Simulation summary

[PBE+D3(BJ)] SbNbC₂ (space group R3m, no. 160) (remark: without LO-TO splitting): highest-frequency Γ mode without LO–TO splitting = 695 cm-1